{"compound": "bare TiN(100)", "system": "reaction Mn(EtCp)2 → C14H17Mn* + H* (by C-H scission, on the surface's metal atoms; Mn(EtCp)2 = bis(ethylcyclopentadienyl)manganese), 1.16 nm² cell", "method": "r2SCAN+rVV10", "remark": "this method missed its lab check on barriers; crowded by its periodic images; the gas's spin state is unsure", "apparent barrier (transition state vs. separated reactants) [eV]": -1.28}